Simulation summary

Ca2NiPt3Ga4 (P-4m2) was studied in DFT (r2SCAN), where its number of 3d electrons per nickel atom in filled states equals 8.9, its mean energy of the filled nickel 3d states measured from the Fermi level equals -1.85 eV, its number of 5d electrons per platinum atom in filled states equals 9.1, its mean energy of the filled platinum 5d states measured from the Fermi level equals -3.78 eV, its number of 4s electrons per gallium atom in filled states equals 1.3 and its mean energy of the filled gallium 4s states measured from the Fermi level equals -6.87 eV.
Ba6Ga5 (Immm) was studied in DFT (r2SCAN), where its number of 5p electrons per barium atom in filled states equals 5.9, its mean energy of the filled barium 5p states measured from the Fermi level equals -14.17 eV, its number of 4s electrons per gallium atom in filled states equals 1.7, its mean energy of the filled gallium 4s states measured from the Fermi level equals -5.59 eV, its number of 4p electrons per gallium atom in filled states equals 2.7 and its mean energy of the filled gallium 4p states measured from the Fermi level equals -1.09 eV.
SrMg2Au2 (I4/mmm) was studied in DFT (r2SCAN), where its number of 5d electrons per gold atom in filled states equals 9.8 and its mean energy of the filled gold 5d states measured from the Fermi level equals -4.96 eV.
YRhGe3 (Pmn2_1) was studied in DFT (r2SCAN), where its number of 4d electrons per yttrium atom in filled states equals 2.1, its mean energy of the filled yttrium 4d states measured from the Fermi level equals -2.81 eV, its number of 4d electrons per rhodium atom in filled states equals 8.4, its mean energy of the filled rhodium 4d states measured from the Fermi level equals -3.03 eV, its number of 4s electrons per germanium atom in filled states equals 1.4 and its mean energy of the filled germanium 4s states measured from the Fermi level equals -8.53 eV.
Pt3Bi4 (C2/m) was studied in DFT (r2SCAN), where its number of 5d electrons per platinum atom in filled states equals 9.1, its mean energy of the filled platinum 5d states measured from the Fermi level equals -3.42 eV, its number of 6s electrons per bismuth atom in filled states equals 1.9, its mean energy of the filled bismuth 6s states measured from the Fermi level equals -11.12 eV, its number of 6p electrons per bismuth atom in filled states equals 3.1 and its mean energy of the filled bismuth 6p states measured from the Fermi level equals -3.40 eV.
Within DFT (r2SCAN), RhV2Se4 (C2/m) is found to have a number of 4d electrons per rhodium atom in filled states of 8.0, a mean energy of the filled rhodium 4d states measured from the Fermi level of -2.89 eV, a number of 3d electrons per vanadium atom in filled states of 3.8, a mean energy of the filled vanadium 3d states measured from the Fermi level of -1.87 eV, a number of 4p electrons per selenium atom in filled states of 4.5 and a mean energy of the filled selenium 4p states measured from the Fermi level of -3.89 eV.
Within DFT (r2SCAN), BaSO4 (Pnma) is found to have a number of 5p electrons per barium atom in filled states of 6.0, a mean energy of the filled barium 5p states measured from the valence band edge of -9.97 eV, a number of 3p electrons per sulfur atom in filled states of 1.2, a mean energy of the filled sulfur 3p states measured from the valence band edge of -5.71 eV, a number of 2p electrons per oxygen atom in filled states of 5.0 and a mean energy of the filled oxygen 2p states measured from the valence band edge of -2.50 eV.
Within DFT (r2SCAN), ScMgAg2 (P4/mmm) is found to have a number of 3d electrons per scandium atom in filled states of 1.9, a mean energy of the filled scandium 3d states measured from the Fermi level of -1.81 eV, a number of 4d electrons per silver atom in filled states of 9.8 and a mean energy of the filled silver 4d states measured from the Fermi level of -5.35 eV.
Within r2SCAN+rVV10, SrZnSbI (R-3m) is found to have a number of 3d electrons per zinc atom in filled states of 10, a mean energy of the filled zinc 3d states measured from the valence band edge of -7.31 eV, a number of 5s electrons per antimony atom in filled states of 1.8, a mean energy of the filled antimony 5s states measured from the valence band edge of -9.26 eV, a number of 5p electrons per antimony atom in filled states of 4.7 and a mean energy of the filled antimony 5p states measured from the valence band edge of -2.28 eV.
Tl4FeF6 (P4/mnc) was studied in r2SCAN+U, where its number of 2p electrons per fluorine atom in filled states equals 5.6 and its mean energy of the filled fluorine 2p states measured from the valence band edge equals -4.55 eV.
NaBr3 (Pnma) was studied in r2SCAN+rVV10, where its number of 4p electrons per bromine atom in filled states equals 5.3 and its mean energy of the filled bromine 4p states measured from the valence band edge equals -1.68 eV.
Mg14BiSb (P-6m2) was studied in DFT (r2SCAN), where its number of 6s electrons per bismuth atom in filled states equals 1.9, its mean energy of the filled bismuth 6s states measured from the Fermi level equals -11.51 eV, its number of 6p electrons per bismuth atom in filled states equals 4.6, its mean energy of the filled bismuth 6p states measured from the Fermi level equals -3.41 eV, its number of 5s electrons per antimony atom in filled states equals 1.9 and its mean energy of the filled antimony 5s states measured from the Fermi level equals -9.78 eV.
Within DFT (r2SCAN), Tb2GeB2O8 (Pbcn) is found to have a number of 5d electrons per terbium atom in filled states of 1.1, a mean energy of the filled terbium 5d states measured from the valence band edge of -2.62 eV, a number of 4s electrons per germanium atom in filled states of 0.5, a mean energy of the filled germanium 4s states measured from the valence band edge of -7.07 eV, a number of 4p electrons per germanium atom in filled states of 1.0 and a mean energy of the filled germanium 4p states measured from the valence band edge of -4.01 eV.
K2SrCu(NO2)6 (Fmmm) was studied in r2SCAN+U, where its number of 2p electrons per oxygen atom in filled states equals 4.4 and its mean energy of the filled oxygen 2p states measured from the valence band edge equals -4.59 eV.
La7Ir5In6Ge3 (P-6) was studied in DFT (r2SCAN), where its number of 5s electrons per indium atom in filled states equals 1.2, its mean energy of the filled indium 5s states measured from the Fermi level equals -5.60 eV, its number of 5p electrons per indium atom in filled states equals 2.0, its mean energy of the filled indium 5p states measured from the Fermi level equals -2.51 eV, its number of 4s electrons per germanium atom in filled states equals 1.3 and its mean energy of the filled germanium 4s states measured from the Fermi level equals -8.61 eV.
Within DFT (r2SCAN), CaBi2Ta2O9 (Cmc2_1) is found to have a number of 2p electrons per oxygen atom in filled states of 5.0 and a mean energy of the filled oxygen 2p states measured from the valence band edge of -2.31 eV.
Li4TlBiO6 (C2) was studied in DFT (r2SCAN), where its number of 6p electrons per bismuth atom in filled states equals 1.1, its mean energy of the filled bismuth 6p states measured from the valence band edge equals -3.68 eV, its number of 2p electrons per oxygen atom in filled states equals 5.1 and its mean energy of the filled oxygen 2p states measured from the valence band edge equals -1.70 eV.
Y8CoAu2 (C2/m) was studied in DFT (r2SCAN), where its number of 4d electrons per yttrium atom in filled states equals 2.1, its mean energy of the filled yttrium 4d states measured from the Fermi level equals -1.30 eV, its number of 3d electrons per cobalt atom in filled states equals 7.8, its mean energy of the filled cobalt 3d states measured from the Fermi level equals -1.91 eV, its number of 5d electrons per gold atom in filled states equals 9.5 and its mean energy of the filled gold 5d states measured from the Fermi level equals -5.01 eV.
Ti6NiTe2 (P-62m) was studied in DFT (r2SCAN), where its number of 5p electrons per tellurium atom in filled states equals 4.4 and its mean energy of the filled tellurium 5p states measured from the Fermi level equals -5.30 eV.
Within r2SCAN+rVV10, Na2UZr2Se6 (C2/m) is found to have a number of 6d electrons per uranium atom in filled states of 2.4, a number of 5f electrons per uranium atom in filled states of 3.0, a mean energy of the filled uranium 5f states measured from the Fermi level of -1.00 eV, a number of 4d electrons per zirconium atom in filled states of 2.7, a number of 4p electrons per selenium atom in filled states of 4.6 and a mean energy of the filled selenium 4p states measured from the Fermi level of -3.78 eV.
Ba2PdGa3Sn4 (P-4m2) was studied in DFT (r2SCAN), where its number of 4p electrons per gallium atom in filled states equals 2.3, its mean energy of the filled gallium 4p states measured from the Fermi level equals -3.66 eV, its number of 5s electrons per tin atom in filled states equals 1.4, its mean energy of the filled tin 5s states measured from the Fermi level equals -7.41 eV, its number of 5p electrons per tin atom in filled states equals 2.8 and its mean energy of the filled tin 5p states measured from the Fermi level equals -3.03 eV.
Within r2SCAN+rVV10, LiTlAl2Br8 (P-3) is found to have a number of 6s electrons per thallium atom in filled states of 2.0, a mean energy of the filled thallium 6s states measured from the valence band edge of -3.26 eV, a number of 6p electrons per thallium atom in filled states of 0.6, a number of 3p electrons per aluminum atom in filled states of 1.6, a number of 4p electrons per bromine atom in filled states of 5.4 and a mean energy of the filled bromine 4p states measured from the valence band edge of -1.33 eV.
Sc6As2Te3S (C2/m) was studied in DFT (r2SCAN), where its number of 3d electrons per scandium atom in filled states equals 1.9, its mean energy of the filled scandium 3d states measured from the Fermi level equals -2.93 eV, its number of 4s electrons per arsenic atom in filled states equals 1.6, its mean energy of the filled arsenic 4s states measured from the Fermi level equals -11.63 eV, its number of 4p electrons per arsenic atom in filled states equals 4.1 and its mean energy of the filled arsenic 4p states measured from the Fermi level equals -3.53 eV.
Within DFT (r2SCAN), Zr2ON2 (P1) is found to have a number of 4d electrons per zirconium atom in filled states of 1.9, a mean energy of the filled zirconium 4d states measured from the valence band edge of -3.13 eV, a number of 2p electrons per oxygen atom in filled states of 4.9, a mean energy of the filled oxygen 2p states measured from the valence band edge of -3.88 eV, a number of 2p electrons per nitrogen atom in filled states of 4.2 and a mean energy of the filled nitrogen 2p states measured from the valence band edge of -2.03 eV.
SrHgTi2O6 (C2/c) was studied in DFT (r2SCAN), where its number of 5d electrons per mercury atom in filled states equals 9.7, its mean energy of the filled mercury 5d states measured from the valence band edge equals -5.05 eV, its number of 3d electrons per titanium atom in filled states equals 2.0, its mean energy of the filled titanium 3d states measured from the valence band edge equals -2.48 eV, its number of 2p electrons per oxygen atom in filled states equals 5.0 and its mean energy of the filled oxygen 2p states measured from the valence band edge equals -1.76 eV.
CH6N6O5 (P-1) was studied in r2SCAN+rVV10, where its number of 2p electrons per carbon atom in filled states equals 1.8, its mean energy of the filled carbon 2p states measured from the valence band edge equals -6.33 eV, its number of 1s electrons per hydrogen atom in filled states equals 0.4, its mean energy of the filled hydrogen 1s states measured from the valence band edge equals -7.73 eV, its number of 2p electrons per oxygen atom in filled states equals 4.5 and its mean energy of the filled oxygen 2p states measured from the valence band edge equals -2.92 eV.
Y2Te3 (P2_1/m) was studied in r2SCAN+rVV10, where its number of 4d electrons per yttrium atom in filled states equals 1.8, its number of 5s electrons per tellurium atom in filled states equals 1.7, its mean energy of the filled tellurium 5s states measured from the valence band edge equals -10.38 eV, its number of 5p electrons per tellurium atom in filled states equals 4.6 and its mean energy of the filled tellurium 5p states measured from the valence band edge equals -1.94 eV.
Within r2SCAN+rVV10, C14H19NO5 (P1) is found to have a number of 2p electrons per nitrogen atom in filled states of 3.3 and a mean energy of the filled nitrogen 2p states measured from the valence band edge of -4.76 eV.
Within r2SCAN+rVV10, HgTcO4F (C2/m) is found to have a number of 2p electrons per fluorine atom in filled states of 5.7 and a mean energy of the filled fluorine 2p states measured from the valence band edge of -1.94 eV.
Sr2YbMoO6 (P2_1/c) was studied in r2SCAN+U, where its number of 2p electrons per oxygen atom in filled states equals 5.0 and its mean energy of the filled oxygen 2p states measured from the valence band edge equals -3.72 eV.
thiospinel CuZr2S4 was studied in DFT (r2SCAN), where its number of 3d electrons per copper atom in filled states equals 9.7, its mean energy of the filled copper 3d states measured from the Fermi level equals -2.71 eV, its number of 4d electrons per zirconium atom in filled states equals 2.7, its number of 3p electrons per sulfur atom in filled states equals 4.7 and its mean energy of the filled sulfur 3p states measured from the Fermi level equals -4.43 eV.
Within r2SCAN+rVV10, C10H6O4 (P21/c) is found to have a number of 2p electrons per carbon atom in filled states of 2.5, a mean energy of the filled carbon 2p states measured from the valence band edge of -5.51 eV, a number of 1s electrons per hydrogen atom in filled states of 0.7, a mean energy of the filled hydrogen 1s states measured from the valence band edge of -6.83 eV, a number of 2p electrons per oxygen atom in filled states of 4.3 and a mean energy of the filled oxygen 2p states measured from the valence band edge of -4.78 eV.